Calculated properties

When GaAs, doped with 10^18.3 cm⁻³ Mg, grown at 800 °C with anion share 0.94 is calculated with HSE (33% exact exchange) defect calculations, the acceptor ionization energy E_A is 0.0209 eV.

When INiRhY2 (P-6m2, #187) is calculated with r2SCAN+rVV10, the ρ is 6.51 g/cm³, the signed distance to the hull of all other phases (positive above) is 75 meV per atom, the atomization energy per atom is 5.02 eV atom⁻¹ and the density of states at the Fermi level is 0.67 per eV per atom.

When Hf2V3Os (R-3m) is calculated with r²SCAN, the ρ is 12.00 g/cm³, the signed distance to the hull of all other phases (positive above) is -68 meV per atom, the atomization energy per atom is 6.20 eV atom⁻¹ and the density of states at the Fermi level is 0.76 per eV per atom.

When LaRuSn (P4/nmm) is calculated with r²SCAN, the ρ is 7.84 g/cm³, the atomization energy per atom is 5.09 eV atom⁻¹ and the density of states at the Fermi level is 1.11 per eV per atom.

When the (001) surface of NaSrMgAg (P4/nmm) is calculated with PET-MAD (on structures that it relaxed, not DFT), the MLIP activation barrier E_a for NH3 dissociation from the gas phase at MLIP-optimized geometries is 0.33 eV and the ΔE‡(NH3* dissociation, MLIP//MLIP) is 0.96 eV.

When Li2AlON (P63mc) is calculated with r²SCAN, the ρ is 2.51 g/cm³, the signed distance to the hull of all other phases (positive above) is 48 meV per atom and the atomization energy per atom is 4.67 eV atom⁻¹.

We ran VASP (PBE+U) on the sodium–oxygen defect pair in the Al6Ga30N36 lattice and found that its defect energy level relative to the valence band maximum is 1.285 eV, its temperature of the DLTS peak maximum is 633 K, its luminescence photon energy is 1.88 eV and its coefficient of radiative electron capture is 0.125 10⁻¹³ cm³/s.

We ran r²SCAN on LaN2Zr (R-3m, #166) and found that its magnetic moment per atom is 0.00 Bohr magnetons per atom.

When the (001) CsP2Ru2 surface (P4/mmm, #123) is calculated with r2SCAN+rVV10 (remark: perhaps lowered by a distortion), the surface energy σ is 0.50 J/m^2.

We ran HSE on AcClO (P4/nmm, #129) and found that its theoretical minimum direct band gap is 5.82 eV.

We ran r2SCAN+rVV10 on ordered Sn0.5Ge0.5Se0.5S0.5 (P2_1/m, #11) and found that its enthalpy of formation is -0.36 eV atom⁻¹.

We ran r²SCAN on Ba3Lu2O5Se (P4/mmm, #123) and found that its theoretical electronic band gap is 3.08 eV.

When SnMe3(NMe2), 250 °C is calculated with our DFT code (PBE-D3), the oxide-surface transition-state energy is -0.62 eV, the reaction energy E_rxn on the oxide substrate is -0.68 eV, the log₁₀ of the selectivity S for oxide is 6.82 and the log10 hole-coating exposure (Pa·s) is 1.49.

We ran PET-MAD on the (110) Cu2Gd surface (Imma, #74) and found that its transition-state energy for NH3 dissociation (MLIP energies and geometries) is -0.74 eV, its MLIP molecular adsorption energy of NH3 (MLIP-relaxed structures) is -1.32 eV and its MLIP energy of adjacent coadsorbed NH3 fragments (MLIP-relaxed structures) is -2.07 eV.

We ran GGA-PBE on Co5Ir3P4 (P-42m, #111) and found that its ρ is 10.79 g/cm³, its signed distance to the hull of all other phases (positive above) is 39 meV per atom, its atomization energy per atom is 5.56 eV atom⁻¹ and its density of states at the Fermi level is 0.44 per eV per atom.

When BaCuErS3 (Cmcm, #63) is calculated with r²SCAN (remark: 4f moments left out), the magnetic moment per atom is 0.00 Bohr magnetons per atom.

We ran VASP (PBEsol with hybrid band edges) on a solid solution of 35 mol% WS2 in WSe2, Ta-doped at a level of 10^19 cm⁻³, after growth at 525 °C with anion share 0.6 and found that its log10 of the free hole concentration p in cm⁻³ is 17.89 and its supersaturation in energy terms is -0.440 eV.

We ran r²SCAN on DyGe2Pt2 (P4/nmm, #129) and found that its ρ is 12.64 g/cm³, its signed distance to the hull of all other phases (positive above) is 17 meV per atom and its density of states at the Fermi level is 0.51 per eV per atom.

When AlTeZr (P4/nmm, #129) is calculated with r2SCAN+rVV10, the theoretical electronic band gap is 0.00 eV.

We ran r2SCAN+rVV10 on Al2Li2O7Te (R32, #155) and found that its electron density-of-states effective mass is 0.74 m_0, its electron effective mass in the lightest direction is 0.67 m_0, its maximum directional electron effective mass is 0.83 m_0, its vertical energy gap from the conduction band edge to the next band up is 3.45 eV, its DOS effective mass m_d* for holes is 4.71 m_0 and its lowest hole effective mass in any crystal direction is 1.44 m_0.

When α-Ga2O3 (R-3c) is calculated with r2SCAN+rVV10, the magnetic moment per atom is 0.00 Bohr magnetons per atom.

We ran HSE on TlGaF6 (Pmmm) and found that its theoretical electronic band gap is 3.52 eV.

We ran HSE06+D3 on BiCdIO2 (Amm2, #38) and found that its magnetic moment per atom is 0.00 Bohr magnetons per atom.

When InPt (P6/mmm, #191) is calculated with r²SCAN, the magnetic moment per atom is 0.00 Bohr magnetons per atom.